interstitially incorporated Y in amorphous W64B20N16, relaxed from the largest voids, mean over sites | r2SCAN (remark: a learned potential made the glass) | Bader charge of Y (at rest) 1.76 e | Bader volume of Y (at rest) 12.8 Å³ | magnetic moment of Y (at rest) 0 μB | distance from Y to its nearest atom (at rest) 2.23 Å
one Y atom inserted into an a-C:H network containing 36% hydrogen, charge +1, mean over cells | r2SCAN (remark: the glass is a bond-switching model; an electronic state is unsure) | Bader charge of Y (at the start of migration) 1.96 e | net spin moment (at the start of migration) 0.0 μB | distance from Y to its nearest atom (at the start of migration) 2.29 Å | strain energy of the glass (at the start of migration) 1.84 eV